Simulation summary

Compound; Symmetry; Functional; Average electron effective mass [m₀]
monoclinic CsBiCuCl6; C2; r2SCAN+rVV10; 7.90
α-Nb3Br8; -; r2SCAN+rVV10; 6.00
orthorhombic CsSbPoO6; Imma; DFT (r2SCAN); 0.33
orthorhombic CeYS3; Pnma; DFT (r2SCAN); 0.70
SrBiSe3; C2/m; r2SCAN+rVV10; 0.23
tetragonal Ba5Sb3F; I4/mcm; r2SCAN+rVV10; 0.39
triclinic LiAg4F7; P1; DFT (r2SCAN); 17.00
orthorhombic Rb3Al2Bi3; Cmcm; r2SCAN+rVV10; 0.57
C6H17AsN2O5; P-1; r2SCAN+rVV10; 0.90
triclinic Ca(VO)2(PO4)2·4H2O; P1; r2SCAN+U; 13.00
monoclinic Ba3YGa2O8; C2/m; DFT (r2SCAN); 3.40
rhombohedral Sr2PbV2O8; R3m; DFT (r2SCAN); 2.00